- Hf2TiV2N5 (space group R3m, No. 160), hydrogen atom occupying a nitrogen lattice site (site 1 of 5), 1 out of 20: r2SCAN meta-GGA density of electronic states g(E) within roughly 0.4 eV on either side of the Fermi level 0.520 states/eV per atom, spin polarization ratio near the Fermi energy 45.16 %, highest spin magnetic moment among all atomic sites 1.755 μB
- Al6N4PSb (space group Cm): HSE06 hybrid DFT density of electronic states g(E) within roughly 0.4 eV on either side of the Fermi level 0.079 states/eV per atom
- Sc5Cu2 (space group C2/c, No. 15), neutral copper antisite on the scandium site (next to 2 Cu), 28-site supercell: GGA-PBEsol (remark: doubtful: it relaxed to a cell whose proportions differ from the given one's by over 8%) density of electronic states g(E) within roughly 0.4 eV on either side of the Fermi level 1.028 states/eV per atom
- CsCu4S3 (space group P4/mmm), neutral Cs vacancy, 32-atom cell: rev-vdW-DF2 density of electronic states g(E) within roughly 0.4 eV on either side of the Fermi level 0.553 states/eV per atom
- Ba2YAg3Bi4 (space group P-4m2, No. 115), neutral bismuth antisite on the silver site (4-fold site), 30-site supercell: TM density of electronic states g(E) within roughly 0.4 eV on either side of the Fermi level 0.345 states/eV per atom
- Pt3Ni5 (space group C2/m): DFT-LDA density of electronic states g(E) within roughly 0.4 eV on either side of the Fermi level 1.578 states/eV per atom, spin polarization ratio near the Fermi energy -49.43 %, highest spin magnetic moment among all atomic sites 0.730 μB
- HfZr4N (space group P-1, No. 2): GGA-PBEsol (remark: doubtful: it relaxed to a cell whose proportions differ from the given one's by over 8%) density of electronic states g(E) within roughly 0.4 eV on either side of the Fermi level 0.854 states/eV per atom, arithmetic mean of the Voigt and Reuss shear moduli 59.43 GPa, E_Hill 153.6 GPa, Hill-averaged Poisson ratio 0.292, aggregate compressional wave velocity VP 5.027 km s⁻¹, transverse sound velocity vt of the polycrystalline aggregate 2.722 km s⁻¹
- Zr2Si (space group I4/mcm), Pb substituting for Si, 1 in 8: HSE06 hybrid DFT density of electronic states g(E) within roughly 0.4 eV on either side of the Fermi level 0.392 states/eV per atom